First-principles data

Calculations on Pt substituting for Ir (next to 1 Co and 6 La) in La6Ir2CoAu (R3) (1 in 6) with DFT-PBEsol yield a density of states within about 0.4 eV of the Fermi level of 0.834 states/eV per atom.
Calculations on beta-dicobalt diphosphate with PBEsol+DMFT yield a largest lasting moment of a d shell in the paramagnet of 2.915 μB and a largest instantaneous moment of a d shell of 2.930 μB.
With DFT (LDA), we obtain for a neutral strontium vacancy (VSr) in tetragonal Sr4YSe5 (I4/m) (30-atom cell) a density of states within about 0.4 eV of the Fermi level of 0.181 states/eV per atom.
Calculations on a 2D sheet of monoclinic MnAlTe4 (P2/m) (2 layers) with mBEEF yield a spin polarisation near the Fermi level of 4.37 % and a largest spin moment on one atom of 3.524 μB.
Calculations on neutral antisite copper on the palladium sublattice (CuPd) in cubic NbPdCu4 (F-43m) (24-atom cell, from the pure elements) with DFT-HSE06 (remark: doubtful: it includes the strain energy of another functional's geometry) yield a formation energy of 1.42 eV.
Calculations on monoclinic LiSr2Fe2N3 (C2/c) with DFT-PBEsol yield a lattice constant a of 6.445 Å, a lattice constant b of 11.16 Å and a lattice constant c of 6.438 Å.
With GAM, we obtain for the (0001) hexagonal Sr3CoC3N3 surface (P63/m) (10.7 Å film) an ionization potential of 2.19 eV.
With DFT-PBEsol, we obtain for tungsten substituting for zirconium (WZr) in tetragonal MgZr2As2 (P4/mbm) (1 in 12) a density of states within about 0.4 eV of the Fermi level of 0.573 states/eV per atom.